First-principles data

r2SCAN gives Al3Nb [I4/mmm, tetragonal] (D022 structure, in biaxial tension in (001), equal strains in the plane, free along its normal) a strain normal to the plane (at 12% biaxial strain) of -5.2 %, a strain normal to the plane (at 14% biaxial strain) of -7.0 % and a strain normal to the plane (at 16% biaxial strain) of -10.0 %. r2SCAN predicts that IrSi [Pnma] (MnP-type structure, axes b < a < c, in shear on (101) along [010], other stresses relaxed) has a strain normal to the plane (at 1.4% shear strain) of 0.0 %, a strain normal to the plane (at 3.5% shear strain) of 0.1 %, a strain normal to the plane (at 7% shear strain) of 0.5 %, a strain normal to the plane (at 10.5% shear strain) of 1.2 % and a strain normal to the plane (at 14% shear strain) of 1.9 %. r2SCAN gives an ordered alloy with P on 1 of 8 As sites in GaAs [F-43m] (neutral Ga8As7P cell of symmetry F-43m, in shear on (111) along [11-2], other stresses relaxed) a strain normal to the plane (at 1.4% shear strain) of 0.0 %, a strain normal to the plane (at 3.5% shear strain) of 0.0 %, a strain normal to the plane (at 7% shear strain) of 0.1 %, a strain normal to the plane (at 10.5% shear strain) of 0.1 %, a strain normal to the plane (at 14% shear strain) of 0.2 % and a strain normal to the plane (at 17.5% shear strain) of 0.2 %.